Ca2Si3O8 [P2_1/c, monoclinic] was studied in HSE, where its theoretical lowest direct bandgap equals 6.22 eV, its density equals 2.67 g/cc and its energy above the convex hull of competing phases equals 67 meV per atom.
Within HSE, CaCdSi2P4 [Pc, monoclinic] is found to have a theoretical lowest direct bandgap of 2.02 eV and a density of 3.08 g/cc.
KAc3GeTe3 [I4_132, cubic] was studied in HSE, where its theoretical lowest direct bandgap equals 0.79 eV.
Within HSE, Mg2GeO4 [Fd-3m, cubic] is found to have a theoretical lowest direct bandgap of 5.19 eV. Experimentally, Mg2GeO4 (spinel, Fd-3m) has an optical gap of 5.1 eV (film, spectroscopic ellipsometry).
Within HSE, InAl2N3 (indium aluminum nitride) [Cmc2_1, orthorhombic] is found to have a theoretical lowest direct bandgap of 3.54 eV.
ZrMo2O8 [C2/c] was studied in HSE, where its theoretical lowest direct bandgap equals 4.13 eV and its bandgap calculated with spin–orbit coupling (SOC) equals 4.06 eV.
Within HSE, Li2AgSc3S6 (lithium silver scandium sulfide) [P31m, trigonal] is found to have a theoretical lowest direct bandgap of 3.38 eV and a bandgap calculated with spin–orbit coupling (SOC) of 2.73 eV.
Within HSE, Gd10Lu3Sc3O24 (gadolinium lutetium scandium oxide) [R3, rhombohedral] is found to have a theoretical lowest direct bandgap of 5.08 eV and a bandgap calculated with spin–orbit coupling (SOC) of 4.95 eV.
Within HSE, In6MoO12 (indium molybdenum oxide) [R-3, rhombohedral] is found to have a theoretical lowest direct bandgap of 3.72 eV.
Within HSE, CoOsO4 (cobalt osmium oxide) [C2/m, monoclinic] is found to have a theoretical lowest direct bandgap of 1.03 eV, a density of 8.23 g/cc and an energy above the convex hull of competing phases of 81 meV per atom.
Within HSE, Mg3HfBe2B26 (magnesium hafnium beryllium boride) [P1, triclinic] is found to have a theoretical lowest direct bandgap of 1.47 eV and a bandgap calculated with spin–orbit coupling (SOC) of 1.22 eV.
Within HSE, RbNaHo2O4 (rubidium sodium holmium oxide) [P-6m2, hexagonal] (remark: 4f levels left out) is found to have a theoretical lowest direct bandgap of 5.42 eV and a bandgap calculated with spin–orbit coupling (SOC) of 5.37 eV.
Within r2SCAN+rVV10, LiBiSe2 (lithium bismuth selenide) [C2/c, monoclinic] is found to have a theoretical lowest direct bandgap of 1.40 eV.
Ga2SnGeTe2 [R3m] was studied in HSE, where its theoretical lowest direct bandgap equals 0.69 eV and its bandgap calculated with spin–orbit coupling (SOC) equals 0.58 eV.
Within HSE, Na2AgMoCl6 (sodium silver molybdenum chloride) [P-31c, trigonal] is found to have a theoretical lowest direct bandgap of 3.70 eV.
LiY6Al3Se14 [P3] was studied in HSE, where its theoretical lowest direct bandgap equals 2.90 eV and its bandgap calculated with spin–orbit coupling (SOC) equals 2.54 eV.